Simulation summary

Compound, Symmetry, System, Method, Remark, Result
tetragonal strontium titanate, -, "Os-on-Ti substitution, charge -1, spin 1/2, about C4h symmetry, nucleus: Ti with 6 O at 1.90 to 1.99 Å, 3.89 Å from the atom with the most spin, mean of 4 alike", hybrid DFT (HSE06), hardly checked against measurements for such a metal; some of the distortion may be the host's own, isotropic HFCC of titanium-47 0.97 MHz; ⁴⁷Ti anisotropic hyperfine coupling b (A∥ = a + 2b) 0.38 MHz
beta-silicon nitride, -, "Ti-on-Si substitution complexed with a B-on-Si substitution, charge 0, spin 1/2, about Cs symmetry, nucleus: Ti with 4 N at 1.86 to 1.96 Å, part of the defect, 1.96 Å from the atom with the most spin", r²SCAN on HSE06 geometries, transition-metal guests' couplings missed their lab check; in a test radical the isotropic part was over 25% off the all-electron value, isotropic HFCC of titanium-47 6.90 MHz; ⁴⁷Ti anisotropic hyperfine coupling b (A∥ = a + 2b) -1.03 MHz
ZB gallium arsenide, -, "Ti-on-Ga substitution, charge 0, spin 1/2, about D2d symmetry, nucleus: Ti with 4 As at 2.51 to 2.52 Å, part of the defect and with the most spin", PBEsol on HSE06 geometries, "transition-metal guests' couplings missed their lab check; a mean over unlike nuclei or directions; another electronic state than HSE06's; much of the isotropic part may be the PAW potential's error; the orbital term is left out, and may be large", isotropic HFCC of titanium-47 15.5 MHz
o-hafnium oxide, "Pca21, No. 29", "Ti-on-Hf substitution complexed with a N-on-O substitution, charge 0, spin 1/2, on the O site with 3 Hf at a mean 2.10 Å, about C1 symmetry, nucleus: Ti with 1 N at 1.94 Å and 6 O at 2.03 to 2.28 Å, part of the defect, 1.94 Å from the atom with the most spin", PBEsol on HSE06 geometries, transition-metal guests' couplings missed their lab check; this charge is never the stable one; the electron may be partly the host's own, isotropic HFCC of titanium-47 3.56 MHz; ⁴⁷Ti anisotropic hyperfine coupling b (A∥ = a + 2b) 0.49 MHz
monoclinic zirconia, "P21/c, No. 14", "Ti-on-Zr substitution complexed with a Ge-on-Zr substitution, charge +1, spin 1/2, about C1 symmetry, nucleus: Ti with 7 O at 1.84 to 2.44 Å, part of the defect, 2.02 Å from the atom with the most spin", r²SCAN on HSE06 geometries, "transition-metal guests' couplings missed their lab check; a lower, rearranged state exists; in a test radical the isotropic part was over 25% off the all-electron value", isotropic HFCC of titanium-47 5.60 MHz; ⁴⁷Ti anisotropic hyperfine coupling b (A∥ = a + 2b) -0.28 MHz
HfSiO4, I41/amd, "Ti on Hf's site next to a vacancy of Hf, charge -1, spin 1/2, about C1 symmetry, nucleus: Ti with 7 O at 1.81 to 2.15 Å, part of the defect, 4.0 Å from the atom with the most spin", hybrid DFT (HSE06), transition-metal guests' couplings missed their lab check; this charge is never the stable one, isotropic HFCC of titanium-47 -0.01 MHz; ⁴⁷Ti anisotropic hyperfine coupling b (A∥ = a + 2b) -0.06 MHz
rutile (titanium dioxide), -, "Co-on-Ti substitution, charge +2, spin 3/2, about Cs symmetry, nucleus: Ti with 6 O at 1.82 to 2.17 Å, 2.17 Å from the atom with the most spin", PBEsol on HSE06 geometries, "hardly checked against measurements for such a metal; a lower, rearranged state exists", isotropic HFCC of titanium-47 1.07 MHz; ⁴⁷Ti anisotropic hyperfine coupling b (A∥ = a + 2b) -0.07 MHz
ordered Hf0.5Zr0.5O2, "Pc, No. 7", "Ti-on-Hf substitution complexed with a F-on-O substitution, polar orthorhombic phase, Hf and Zr in alternate (001) planes, charge 0, spin 1/2, on the O site with 2 Hf and 1 Zr at a mean 2.11 Å, about C1 symmetry, nucleus: Ti with 6 O at 2.02 to 2.43 Å and 1 F at 2.15 Å, part of the defect and with the most spin", DD-PBE0 on HSE06 geometries, "transition-metal guests' couplings missed their lab check; much of the isotropic part may be the PAW potential's error; the orbital term is left out, and may be large", isotropic HFCC of titanium-47 45.2 MHz
4H-SiC, P63mc, "Ti on Si's site next to interstitial O, 4H polytype, charge -1, spin 1/2, on the quasi-cubic site of Si, about Cs symmetry, nucleus: Ti with 1 O at 1.95 Å and 4 C at 2.03 to 2.08 Å, part of the defect and with the most spin", PBEsol on HSE06 geometries, "transition-metal guests' couplings missed their lab check; this charge is never the stable one; sensitive to the k-mesh; much of the isotropic part may be the PAW potential's error; rough, as it's sensitive to the k-mesh; the orbital term is left out, and may be large", isotropic HFCC of titanium-47 0.94 MHz
rock salt magnesium oxide, -, "O-site vacancy complexed with a Ti-on-Mg substitution, charge -1, spin 3/2, about C4v symmetry, nucleus: Ti with 5 O at 2.23 to 2.36 Å, part of the defect and with the most spin", r²SCAN on HSE06 geometries, "transition-metal guests' couplings missed their lab check; much of the isotropic part may be the PAW potential's error; the orbital term is left out, and may be large; in a test radical the isotropic part was over 25% off the all-electron value", isotropic HFCC of titanium-47 -3.65 MHz